First-principles data

monoclinic ZrO₂, chlorine incorporated on the oxygen sublattice paired with calcium incorporated on the zirconium sublattice (Cl_{O}–Ca_{Zr}), charge 0, spin 1/2, on the O site with 3 Zr at a mean 2.09 Å, about C1 symmetry, nucleus: Zr with 7 O at 2.06 to 2.24 Å, 2.22 Å from the atom with the most spin by DD-PBE0 on HSE06 geometries (remark: this charge is never the stable one) => quadrupole coupling eQVzz/h of ⁹¹Zr -27.7 MHz, net spin on the atom (in its Voronoi cell) -0.009 electrons